First-principles data

| Formula | Symmetry | Case | Functional | Remark | Result |
|---|---|---|---|---|---|
| GaZnLa3Se7 | P6_3, #173 | Mg replacing La (Mg(La)) | r2SCAN+rVV10 with HSE06 band edges | further charges may be stable | ZPL position for electron capture by a center of charge 0 2.01 eV; Franck-Condon shift dFC for capture of an electron by a center of charge 0 0.32 eV; avg. phonon energy (e⁻ capture at q = 0) 21 meV; lower limit on the Huang–Rhys factor for electron capture by a center of charge 0 15.5; classical ΔEb for nonradiative electron capture at charge 0 2.18 eV; peak emission energy Eem for electron capture at charge 0 (if radiative) 1.68 eV |
| 4H-SiC | P63mc | Ga on Si's site next to interstitial F | HSE06 hybrid DFT | shallow levels aren't counted | maximum stable defect charge q 0 e; most negative stable charge state -2 e |
| chalcopyrite SnMgP2 | - | magnesium–tin anti-site defect pair, charge: 0 | r2SCAN meta-GGA | - | energy cost of swapping two nearby atoms 0.94 eV |
| CuAu-ordered GaSb0.5As0.5 | - | neutral Sb vacancy (V(Sb)), in the antimony-rich limit | r2SCAN+rVV10 | - | formation enthalpy 2.6 eV |